Q: What does PBE give for NbTiC2 in P4/mmm (on the lattice of HfTiC2)?
A: The density of states within about 0.2 eV of the Fermi energy is 0.354 states/eV per atom, the Fermi-surface average of v$_{F}$ is 5.986 10⁵ m/s, the direction-averaged ω$_{p}$ is 5.556 eV, the unscreened plasma energy in the basal plane is 5.495 eV, the ħω_p,c is 5.678 eV and the direction-averaged ρλ is 10.12 10⁻¹⁶ Ω m².

Q: What does revPBE give for Mo$_{3}$CrN$_{4}$ in P2/m, #10 (+2% biaxial strain in the (001) plane) (remark: doubtful)?
A: The density of states within about 0.2 eV of the Fermi energy is 0.539 states/eV per atom.